Simulation summary

| crystal | symmetry | system | functional | remark | γ_surf [J/m^2] |
|---|---|---|---|---|---|
| LiNbO3-type ZnSnO3 | R3c | (10-14) surface | r2SCAN | may be polar | 1.6 |
| PbSn15S32 | R-3m | (12-32) surface | r2SCAN | - | 0.3 |
| Ca2GaSbO6(10-10) slab | R-3, rhombohedral | - | r2SCAN | - | 1.4 |
| Cu2InAlS4 | I-4 | (102) surface | r2SCAN | - | 0.6 |
| Sr2(CN2)F2(100) slab | Cmce, orthorhombic | - | r2SCAN+rVV10 | - | 0.9 |
| Cu2CdSiTe3Se(001) slab | Cm, monoclinic | - | r2SCAN+rVV10 | - | 0.4 |
| MnAl5(11-26) slab | R-3c, rhombohedral | - | r2SCAN | - | 1.1 |
| CaCdO2(015) slab | Pnma, orthorhombic | - | r2SCAN | perhaps lowered by a distortion | 1.1 |
| MgCu4In(111) slab | F-43m, cubic | - | r2SCAN | - | 1.4 |
| Cu2BeSiTe4(102) slab | I-42m, tetragonal | - | r2SCAN+rVV10 | - | 0.5 |
| YAG (Y3Al5O12) | - | (100) slab | r2SCAN | - | 1.8 |
| Ho2SnTe(100) slab | I4_1/amd, tetragonal | - | r2SCAN | - | 0.6 |